DFT results

Compound & Case & Functional & Shortest Hf-Cl distance (center to ligand) [Å] & Longest Hf-Cl distance (center to ligand) [Å] & Hf-N distance [Å] & Smallest Cl-Hf-Cl angle [degrees] & Largest Cl-Hf-Cl angle [degrees] & Smallest Cl-Hf-N angle [degrees] \\
\hline
gaseous HfCl3(hmds) & name: (bis(trimethylsilyl)amido)trichlorohafnium & ωB97X-D3(BJ) & 2.333 & 2.355 & 1.991 & 103 & 118 & 106 \\